Simulation summary

ordered Ba₀.₁₂₅Ca₀.₈₇₅Pb₂ [Pm] by PET-MAD-S 1.6 (machine-learned potential) -> atomic volume 31.7 Å³ per atom
PtNi₂Ga [I4̄m2] by PET-OMat-S (machine-learned potential) -> atomic volume 12.8 Å³ per atom
ordered Li₀.₅Na₀.₅PbCl₃ [R3] by PET-OMat-S+D3(BJ) (machine-learned potential) -> atomic volume 26.0 Å³ per atom
Ta₂Ti₃Ru₇ [P3m1] by PET-OMat-S (machine-learned potential) -> atomic volume 15.6 Å³ per atom